Calculated properties

Task: estimate the r²SCAN+rVV10 on rev-vdW-DF2 geometries result for an ordered monolayer of the thiol C6H5F9S (R-SH → RS* + ½ H2, R = 1H,1H,2H,2H-perfluorohexyl) on bare Mo(110) substrate (remark: not checked against measurements; a small difference, which magnifies errors).
Answer: reaction energy per added molecule (on going from 2.38 to 2.86 per nm², negative if favourable) -3.1 eV and reaction energy per added molecule (on going from 2.86 to 3.58 per nm², negative if favourable) -2.9 eV

Task: estimate the r²SCAN+rVV10 result for the band of the O-H stretch of hydrogen-bonded OH bonded to two Hf (2 modes per cell) at the reacting site before the step OH* + EtSH → SEt* + H2O on hydroxylated monoclinic HfO2(-111), with 2.3 terminal OH and 2.3 bridging OH per nm² (1.3 nm² cell) (remark: not checked against measurements).
Answer: infrared intensity (per cell, field normal to the surface) 75 km/mol

Task: estimate the RPBE result for carbon substituted for silicon at the (101) twin boundary in MnP-structured NiSi (solute coverage of 0.99 nm⁻²) (remark: not checked against measurements; a lower structure may exist).
Answer: segregation energy from the same sort of site in bulk NiSi (negative if bound) (most stable site) -0.42 eV

Task: estimate the ωB97M-V//ωB97X-D3(BJ) result for the gas-phase dissociative electron attachment e⁻ + HfCl3(NMe2) → HfCl2(NMe2)⁻ + Cl (remark: not checked against measurements).
Answer: thermochemical threshold energy at 0 K 4.47 eV

Task: estimate the PBE0-D3(BJ)//ωB97X-D3(BJ) result for the gas-phase dissociative electron attachment e⁻ + SnH2(NH3) → SnH2⁻ + NH3 (remark: not checked against measurements).
Answer: thermochemical threshold energy at 0 K -0.39 eV

Task: estimate the scalar-relativistic PBE0 result for the isolated neutral P–Pt diatomic system (lowest-lying state found, measured from the free-atom dissociation limit) (remark: not checked against measurements).
Answer: interaction energy (0.6 Å apart) 913.6 eV, interaction energy (0.7 Å apart) 540.8 eV, interaction energy (0.8 Å apart) 330.7 eV and interaction energy (0.9 Å apart) 202.9 eV

Q: What does transition-state theory on r²SCAN+rVV10 give for the reaction Si-C + H2 → Si-H + H-C of one molecule with one Si-C bond in Si₃₆N₂₂C₂₈H₅₄ model of a-SiCN:H at 39 at% H (at a 1.89 Å scissile bond chosen as representative, where the attacked silicon has 1 N and 3 C ligands and the leaving carbon binds 4 Si, its other bonds at 89°, 104° and 132° to this one) (remark: not checked against measurements; the glass is a bond-switching model; no tunnelling or back reaction)?
A: The log10 of the prefactor in s⁻¹ (including the zero-point term, 25 °C) is 12.5, the log10 of the rate constant in s⁻¹ (once the molecule is beside the bond, 400 °C) is -11.3, the log10 of the rate per bond in s⁻¹ (in equilibrium with the gas at 1 bar, 400 °C) is -17.9, the log10 of the prefactor in s⁻¹ (including the zero-point term, 400 °C) is 12.1, the log10 of the rate constant in s⁻¹ (once the molecule is beside the bond, 900 °C) is -1.5 and the log10 of the rate per bond in s⁻¹ (in equilibrium with the gas at 1 bar, 900 °C) is -7.4.

Task: estimate the RPBE//rev-vdW-DF2 result for adsorbed cyclo[CH₂CH₂CH₂CH₂CH] on the Si-terminated CoSi₂(111) surface (remark: the same calculation in rev-vdW-DF2 missed its lab check).
Answer: formation energy (against CH4(g) and H2(g)) 4.75 eV

Q: What does r²SCAN+rVV10 give for the band of the O-H stretch of hydrogen-bonded OH bonded to two Al and Mo (the higher in wavenumber of 2 such; one mode per cell) at the reacting site after the step O-H* + MoOCl4 → O-MoOCl3* + HCl on hydroxylated alpha-Al₂O₃ (0001) carrying 15.3 × 10¹⁴ bridging OH/cm² (cell area 1.4 nm²) (remark: such values missed their lab check in r2SCAN+rVV10; the product may have lower forms)?
A: The harmonic wavenumber is 3557 cm-1 and the harmonic wavenumber with D in place of H is 2590 cm-1.

Task: estimate the rev-vdW-DF2//r²SCAN+rVV10 result for the reaction SiH3* + H* → SiH2* + H2(g) (elimination from an adsorbed fragment; the group's H leaves with the other site's H) at two neighbouring atoms of a step's edge (Si-SiH3 and Si-H) on 4H-polytype SiC, (000-1) surface with bilayer steps, remaining dangling bonds terminated by H (2.62 nm² surface cell) (remark: not checked against measurements).
Answer: activation barrier 2.99 eV and reverse barrier (from the adsorbed products) 1.70 eV

Task: estimate the ωB97M-V/SMD//B3LYP-D4 with no outer waters result for the aqueous [SnF₄]²⁻ ion (see-saw coordination, S = 0 state).
Answer: lowest Wiberg bond order from Sn to F 0.33 and highest Wiberg bond order from Sn to F 0.44

Task: estimate the PBEsol ΔSCF on r²SCAN+rVV10 geometries result for a C atom (in C2H3O2; bonded to 3 H and C) of reacted acetic acid (split into C2H3O2 (on La) and H (on O)) on bare hexagonal La2O3(0001) (coverage 0.83 per nm²) (remark: its lab check passed, but had no case like this; other products may be lower; a little less sure, as it converged slowly).
Answer: core-level C 1s binding energy (from the vacuum level of the adsorbate-free surface, calibrated to one measured line) 290.07 eV

Q: What does PBE0-D3(BJ)/SMD//B3LYP-D4 give for the aqueous cleavage of the Si-N bond of Si(CH3)2(NH2)-NHSiH3 (a cluster model of SiCN) by HF (3 further explicit waters, etchant at 1 mol/L, associative path) (remark: this method missed its lab check; the change with temperature is unreliable; probably overstates the barrier, as another protonated group would leave first; ωB97M-V's Si-N barriers are far below those from measured etch rates)?
A: The log10 of the Eyring rate per bond in s⁻¹ (80 °C, 1 mol/L of etchant) is 5.4.

Task: estimate the HSE06 result for a Na dopant on a Ga site (Na(Ga)) in gallium nitride (GaN) (charge -1, spin 1/2, about Cs symmetry, nucleus: Ga with 4 N at 1.93 to 1.95 Å, 1.95 Å from the atom with the most spin) (remark: the isotropic part lacks core polarization).
Answer: isotropic ⁶⁹Ga hyperfine coupling a -91.4 MHz and axial ⁶⁹Ga hyperfine coupling b (A∥ = a + 2b) 2.49 MHz

Task: estimate the r²SCAN result for the vacancy-vacancy pair (V(O)–V(O)) in monoclinic zirconia in #14 (defect charge 0, O site with CN = 4, host d(O–Zr) = 2.15–2.27 Å) (remark: such values missed their lab check).
Answer: initial-state O 1s binding-energy shift from the perfect crystal (mean over 2 atoms 2.4 Å from the defect's centre) 0.08 eV, initial-state O 1s binding-energy shift from the perfect crystal (mean over 2 atoms 2.8 Å from the defect's centre) 0.05 eV, initial-state O 1s binding-energy shift from the perfect crystal (mean over 2 atoms 3.0 Å from the defect's centre) 0.11 eV, initial-state O 1s binding-energy shift from the perfect crystal (mean over 2 atoms 3.6 Å from the defect's centre) 0.00 eV and initial-state O 1s binding-energy shift from the perfect crystal (mean over 2 atoms 3.8 Å from the defect's centre) 0.18 eV

Task: estimate the RPBE on r²SCAN geometries result for amorphous Ru₈₀P₂₀ with one Ru atom replaced by Cu (mean of the per-site values) (remark: the same calculation in r2SCAN missed its lab check; a learned potential made the glass; sites were chosen for an easy hop of the host's atom).
Answer: activation energy of the vacancy hop relative to Ru's own (barrier difference less binding) -0.55 eV

Q: What does r²SCAN+rVV10//rev-vdW-DF2 give for the H-transfer step from adsorbed CHCHCHO to the Cu(111) surface, CHCHCHO* → CCHCHO* + H* (remark: not checked against measurements)?
A: The reaction energy (each species adsorbed separately) is 0.29 eV.

Q: What does PBE0-D3(BJ)//ωB97X-D3(BJ) give for the gas-phase dissociative electron attachment e⁻ + FeCl2(CO)2 → FeCl2(CO)⁻ + CO (remark: not checked against measurements)?
A: The thermochemical threshold energy at 0 K is -1.84 eV.

Task: estimate the G0W0 from r²SCAN + r²SCAN+rVV10 relaxation energies result for Zr on W's site in 2H-WSe2 in P63/mmc (remark: less sure for a partly filled d or f shell; not converged with the cell's size; not checked against measurements).
Answer: transition level above valence band (-1/-2) 0.77 eV

Q: What does CCSD(T)//PBE0-D3(BJ) give for the gas-phase reaction HfHCl3 → HfHCl2 + Cl (remark: not checked against measurements)?
A: The bond dissociation enthalpy at 298 K is 522.3 kJ/mol.

Task: estimate the ωB97X-D3(BJ) result for gaseous IrCp(N2) (name: (cyclopentadienyl)(dinitrogen)iridium).
Answer: shortest Ir-C distance (center to ligand) 2.176 Å, longest Ir-C distance (center to ligand) 2.278 Å, Ir-N distance (center to ligand) 1.942 Å and Cp-Ir-N angle 144 degrees

Q: What does r²SCAN+SOC + Boltzmann transport with a constant relaxation time give for Ag₂Sr in #74 (structure optimized with r2SCAN, axes chosen so that c > b > a) (remark: the same calculation in r2SCAN missed its lab check on Hall coefficients for a constant mean free path)?
A: The ordinary weak-field Hall coefficient at 295 K (negative if electron-like) (field along a) is -4.58 ×10⁻¹⁰ m³/C, the ordinary weak-field Hall coefficient at 295 K (negative if electron-like) (field along b) is -2.74 ×10⁻¹⁰ m³/C, the ordinary weak-field Hall coefficient at 295 K (negative if electron-like) (field along c) is -1.79 ×10⁻¹⁰ m³/C and the ordinary weak-field Hall coefficient at 295 K (negative if electron-like) (averaged over directions) is -3.04 ×10⁻¹⁰ m³/C.

Q: What does ωB97M-V/C-PCM//B3LYP-D4 give for the conversion of HBr and GaCl₂(PH₂)(H₂O) to PH₃ and GaBrCl₂(H₂O) in an aqueous medium (1 M undissociated species in pure water, implicit solvent only) (remark: checked against only a few measurements)?
A: The Gibbs energy of reaction at 25 °C is -71.9 kJ/mol.

Task: estimate the LDA result for P42/nmc tetragonal ZrO₂, Be on 6.25% of cation sites, compensating O vacancies on 3.12% of O sites (fully relaxed, single Zr₃₀Be₂O₆₂ SQS) (remark: the same calculation in r2SCAN+rVV10 missed its lab check).
Answer: energy relative to the polar Pca21 phase -57.7 meV per formula unit